Calculated properties

formula, symmetry, case, functional, result
Mn4Co5, "I4/mmm, #139", +3.6% axial strain in the [100] direction, r²SCAN+rVV10, electronic density of states near the Fermi level (within about 0.2 eV) 0.418 states/eV per atom; degree of spin polarisation around EF -20.21 %; highest spin magnetic moment among all atomic sites 3.506 μ_B; strain-induced change in total energy 6.326 meV atom⁻¹; applied uniaxial stress (σ > 0 for tension) 4.552 GPa
ordered YTa0.5Nb0.5O4, "P2, #3", -, DFT (PBEsol), formation enthalpy -3.34 eV atom⁻¹
TiTa2MoO6, R3, -, DFT (PBEsol), reflectance R at λ = 589 nm 43.36 %; refractive index n (λ = 589 nm) 2.968; imaginary part of the refractive index at 589 nm 2.283; refractive index n (λ = 193 nm) 2.149; imaginary part of the refractive index at 193 nm 0.964
ordered Sc0.625Ga0.375N, "Cmm2, #35", -, hybrid DFT (HSE06), formation enthalpy -1.32 eV atom⁻¹